Computed values

α-SmB3O6 by r²SCAN -> E_f -2.97 eV per atom
Zn3Ti2O7 (zinc titanium oxide) [Cmc2_1, #36], holes in the valence band by HSE06 + SOC -> 600 K Seebeck coefficient when doped to 1e+18 carriers per cubic centimeter 841 uV/K, 600 K Seebeck coefficient when doped to 1e+19 carriers per cubic centimeter 643 uV/K, 600 K Seebeck coefficient when doped to 1e+20 carriers per cubic centimeter 445 uV/K, 600 K Seebeck coefficient when doped to 1e+21 carriers per cubic centimeter 257 uV/K